Computed values

| formula | space group | functional | result |
|---|---|---|---|
| FePd14Au | Amm2 | r²SCAN | formation energy -0.04 eV per atom |
| MnNp2Cl8 | C2/m | r2SCAN+U+rVV10 | hole mass (along b) 2.8 m_e |
| CaGe4O9 | C2 | r²SCAN | elastic constant (C44) 61.8 GPa; elastic constant (C55) 72.9 GPa; elastic constant (C66) 39.1 GPa; elastic constant (C15) -10.5 GPa; elastic constant (C25) -14.2 GPa; elastic constant (C35) -22.8 GPa |
| Lu2Mo2C3 | C2/m | r²SCAN | band centre from the Fermi level (filled shells, C 2p) -3.84 eV |
| Sc2Mg | P-3m1 | r²SCAN | interband ε2 (3 eV) 8.5; interband ε2 (5 eV) 5.9 |
| Ca2Pt4Zn3Ge | P-4m2 | r²SCAN | permittivity at 633 nm (ε1) -9.2; permittivity at 633 nm (ε2) 15 |
| Gd4Te3Se4 | C2/m | r2SCAN+rVV10 | electrons per atom (filled shells, Gd 5d) 1.9; electrons per atom (filled shells, Gd 4f) 7.1; band centre from the valence band top (filled shells, Gd 4f) -4.65 eV; electrons per atom (filled shells, Te 5s) 1.8; band centre from the valence band top (filled shells, Te 5s) -10.25 eV; electrons per atom (filled shells, Te 5p) 4.4 |
| CmSi3N5 | P2_12_12_1 | r²SCAN | distance to the next valence band of its spin 0.02 eV |
| Ce2O2BrCl | P4mm | r2SCAN+U | magnetisation 0.19 T |
| V2Fe3Ru3 | R3m | r²SCAN | mean Bader charge (V) 1.10 e; mean Bader charge (Fe) 0.17 e; mean Bader charge (Ru) -0.91 e |
| LaNiRhGe2 | I-4m2 | r²SCAN | quadrupole coupling size (Ni) 17.2 MHz; highest NQR line (Ni) 8.59 MHz; field gradient Vzz (Rh) -4.31 ×10²¹ V/m²; field gradient's asymmetry (Rh) 0.00; field gradient Vzz (Ge) 7.99 ×10²¹ V/m²; field gradient's asymmetry (Ge) 0.41 |
| Co2Ni3Pd | R-3m | HSE | calculated band gap 0.00 eV |
| ScCuSi | P6_3mc | r²SCAN | mean interband ε2 from 800 to 2500 nm 13 |
| Na2(HF2)F2 | P2/m | r²SCAN | mean electron effective mass 5.80 electron masses |
| Hf4CoAuP2 | Pm | r²SCAN | states at Fermi level with spin-orbit coupling 0.38 per eV per atom |
| NaCoZr2F11 | C2/m | r2SCAN+U shifted to the HSE06 gap | refractive index at long wavelengths 1.49; electronic permittivity 2.22; refractive index at 589 nm 1.50; birefringence at long wavelengths 0.031; birefringence at 589 nm 0.033; Abbe number 68 |
| Li2V6O15 | C2/m | r2SCAN+U | electrons per atom (filled shells, V 3d) 2.9; band centre from the Fermi level (filled shells, V 3d) -5.19 eV; electrons per atom (filled shells, O 2p) 4.8; band centre from the Fermi level (filled shells, O 2p) -4.60 eV |
| BaCuAuSn2 | I-4m2 | r²SCAN | plasma frequency 5.06 eV; rms Fermi velocity 8.24 ×10⁵ m/s; resistivity times mean free path 16.2 ×10⁻¹⁶ Ω m²; lowest plasma frequency 4.88 eV; highest plasma frequency 5.39 eV; resistivity times mean free path along best axis 15.8 ×10⁻¹⁶ Ω m² |
| Ca2CuAu4Si3 | P-4m2 | r²SCAN | interband ε2 (3 eV) 11; interband ε2 (5 eV) 5.8 |
| Mg3Cu4Ga2 | C2/m | r²SCAN | plasma frequency 6.07 eV; rms Fermi velocity 9.67 ×10⁵ m/s; resistivity times mean free path 13.5 ×10⁻¹⁶ Ω m²; lowest plasma frequency 4.89 eV; highest plasma frequency 6.90 eV; resistivity times mean free path along best axis 11.1 ×10⁻¹⁶ Ω m² |
| KSrCu2Cl6 | P-1 | r2SCAN+rVV10 | site moments (Cu) 0.35 μB |
| Mg2Co3 | C2/m | r²SCAN | volume 13.8 Å³ per atom |
| Mn6RuRh | P4/mmm | r2SCAN+SOC | magnetic anisotropy constant 1.05 MJ/m³; magnetic anisotropy energy 0.12 meV per magnetic atom; magnetic anisotropy field 3.1 T; magnetic hardness parameter 1.33; bound on the energy product 148 kJ/m³; spin magnetisation 0.86 T |
| Ti4GeC2 | Cmcm | r²SCAN | bulk modulus 186 GPa |